Calculated properties

| crystal | case | functional | remark | result |
|---|---|---|---|---|
| scission of surface-bound BHN(CH₃)₂ into surface-bound N(CH₃)₂ and BH on W(110) | - | RPBE//rev-vdW-DF2 | not checked against measurements | surface reaction energy ΔE, each adsorbate in its own cell 0.43 eV |
| amorphous mixed oxide of indium, gallium and zinc in the atomic proportions 1:2:1 | O atom (bonded to 2 In, 1 Ga and 1 Zn; 3.77 Å from the defect) at interstitial H (charge +1; as a hydroxyl; nearest metals In at 2.7 Å, Ga at 2.9 Å, In at 2.9 Å, Ga at 3.2 Å and Ga at 3.3 Å) | LAK on r²SCAN geometries | such values missed their lab check; a learned potential made the glass; includes a lasting rearrangement of the glass | ¹⁷O C_Q -0.72 MHz |
| amorphous mixed oxide of indium, gallium and zinc in the atomic proportions 2:1:3 | Zn atom (bonded to 5 O at 1.99 to 2.20 Å), non-defective cell, melt-quench realization 2 | LAK on r²SCAN geometries | such values missed their lab check; a learned potential made the glass | C_Q(⁶⁷Zn) 16.9 MHz |
| Al at the Σ9 (114)[1-10] symmetric tilt grain boundary in fcc Cu | substituting for Cu, 0.92 solute atoms per nm² | PBEsol + Landauer transport | the same calculation in r2SCAN missed its lab check on pure metals' clean boundaries; a lower structure may exist; may not be converged | Δγ_GB (specific resistance change from the clean GB) 0.011 fΩ m²; RA 0.128 fΩ m²; mean electron reflectance 12.7 %; Landauer–Büttiker conductance per unit area 0.9910 ×10¹⁵ S/m² |
| gaseous Si(CH3)2(N(CH3)2)(NHSi(NH2)3) | - | ωB97X-D3(BJ) | - | μ_tot 0.62 D |
| interfacial C at coincident Ir(111)/TiN(001) | one solute atom per 1.02 nm², with TiN strained 3.6% and 0.3% to fit a 16:11 surface-cell match at 4.3° rotation | r2SCAN | not checked against measurements; an idealized interface, with no sites tried inside the TiN | segregation energy from interstitial solution in bulk iridium to the energetically most favourable site (negative if bound) -2.31 eV |
| β-Si₃N₄ | interstitial carbon atom (Cᵢ), q = +1, S = 1/2, approximately C1 symmetry | PBEsol on HSE06 geometries | - | total net spin on carbon atoms 0.60 electrons; total net spin on nitrogen atoms 0.26 electrons; total net spin on silicon atoms 0.14 electrons |
| cleavage of hydrogen from surface-bound Ta(C₂H₅)Br₄, with Ta(C₂H₄)Br₄ and H both staying adsorbed, on Al₃Ta(110) terminated by aluminum | - | harmonic transition-state theory on r²SCAN+rVV10//rev-vdW-DF2 | the same calculation in rev-vdW-DF2 missed its lab check on barriers; the barrier may be too low, as DFT didn't follow the whole path | log10 of the forward rate coefficient in s⁻¹ at 200 °C 5.3; log10 of the forward rate coefficient in s⁻¹ at 300 °C 6.6; log10 of the forward rate coefficient in s⁻¹ at 400 °C 7.5; log10 of the reverse rate constant in s⁻¹ at 300 °C, per site at unit coverages 10.1 |
| one oxygen atom incorporated on the niobium sublattice of NbSi₂ at 0.7 Å below the silicon-terminated (101̄2) face | oxygen relaxes away from the ideal site | rev-vdW-DF2 | a host atom moved far off its site; metastable, as the impurity lies lower away from the site | Δz of O from the topmost clean-surface atoms (positive outward) -1.32 angstrom; shift of O from its lattice site 1.39 angstrom; O–Si NN distance 1.76 angstrom; q_Bader(O) -1.63 e; maximum atomic displacement d_max in the host 1.24 angstrom |
| otherwise clean GaAs(110) | reaction PH2* → PH* + H* (decomposition of an adsorbed fragment; the group's H moves to a surface As atom that is three or more bonds from its site, and its P atom bonds to a surface Ga atom that is two bonds from its site) at two bonded surface atoms (Ga-PH2 and As-H), 1.35 nm² cell | transition-state theory on rev-vdW-DF2//r²SCAN+rVV10 | r2SCAN+rVV10 missed its lab check on barriers | log10 of the rate constant in s⁻¹ at 400 °C 0.0; log10 of the rate constant in s⁻¹ at 550 °C 2.2; log10 of the rate constant in s⁻¹ at 700 °C 3.7 |
| Pt(MeCp)Me3 adsorbed on hydroxylated monoclinic HfO2(-111), with 2.3 terminal OH and 2.3 bridging OH per nm² | coverage 0.76 per nm², intact | rev-vdW-DF2//r²SCAN+rVV10 | not checked against measurements | ΔE_ads (negative means binding) -0.75 eV |
| zircon-type HfSiO₄ | hafnium vacancy (V(Hf)), net spin moment: 1 μB for charge -3, 0 μB for charge -4 | DD-r²SCAN | one charge is never the lowest (negative U) | (-3/-4) defect level above the top of the valence band 2.79 eV; (-3/-4) defect level below the bottom of the conduction band 5.80 eV |
| alpha-Al₂O₃ | sulfur-on-oxygen substitution (S(O)), M_tot = 1 μ_B at q = +3, M_tot = 0 μ_B at q = +2, metastable state at q = +3 | r2SCAN | one charge is never the lowest (negative U); one charge would lose its carrier to a band; such barriers missed their lab check, and real ones can be far lower | classical activation energy for hole capture at charge +2, from the CC diagram 0.43 eV |
| amorphous HfO₂ film on amorphous InGa₃Zn₂O₈ | model's 6 O atoms bonded to one Ga, one In and one Zn in the amorphous InGa3Zn2O8 in a stack | PBEsol on HSE06 geometries | atoms' shifts narrowly missed their lab check; one small model of the interface | mean initial-state O 1s binding energy shift relative to the average in the amorphous InGa₃Zn₂O₈ interior -0.38 eV; lowest initial-state O 1s BE shift with respect to the average line position inside the a-InGa₃Zn₂O₈ -0.72 eV; highest initial-state O 1s binding energy shift with respect to the average inside the a-InGa₃Zn₂O₈ 0.03 eV |
| MoOBr₂ on the (111) surface of molybdenum | - | detailed balance with unit sticking on rev-vdW-DF2 | this method missed its lab check on binding energies | log10 of the thermal desorption rate constant k_des in s⁻¹ at 200 °C -51.1; log10 of the thermal desorption rate constant k_des in s⁻¹ at 300 °C -38.9; log10 of the thermal desorption rate constant k_des in s⁻¹ at 400 °C -30.3 |
| vapor-phase oxidative addition (OA) step Ir(CH₂CHCH₂)(CO)₂ + Si₂H₆ → Ir(CH₂CHCH₂)(SiH₃)₂(CO)₂ | - | PW6B95-D3(BJ)//ωB97X-D3(BJ) | the same calculation in ωB97M-V missed its lab check on activation energies | enthalpy barrier at 298 K with respect to the free reactants on the singlet potential energy surface 21.4 kJ/mol |